* orthorhombic HfMoO8V2 (010) surface (space group Cmm2), 10.0 Å film: DFT-HSE06 net magnetic moment 0.3 μB/atom
* monoclinic CoFeNi10Pd4 (space group C2/m): DFT-r2SCAN net magnetic moment 0.8 μB/atom
* tetragonal Ni6RhW (100) surface (space group I4/mmm), 3.6 Å film: DFT (LDA) net magnetic moment 0.1 μB/atom
* FeIr3Zn2 (space group Cmmm): OFR2 net magnetic moment 0.7 μB/atom